DFT results

At the SCAN+rVV10 level, Pb3GeS2SeTe in I4mm, #107 (remark: doubtful: it includes the strain energy of another functional's geometry) shows a ΔEf of -0.40 eV atom⁻¹.
According to BLYP+D3(BJ), Cs2NaP in P6_3/mmc, #194 (remark: without LO-TO splitting) has a top zone-centre optical mode of 189 1/cm.
At the HSE03 level, Sr2TaO4 in I4/mmm, #139 shows a calculated band-gap energy of 0.00 eV.
At the G0W0+BSE level, cobalt trichloride in P-31m, #162 (remark: doubtful: differences from other cells or methods may come from unequal k-meshes, smearings or other settings) shows an optical gap (lowest bright exciton) of 3.985 eV and a photon energy at which the absorption coefficient reaches 10 μm⁻¹ of 3.979 eV.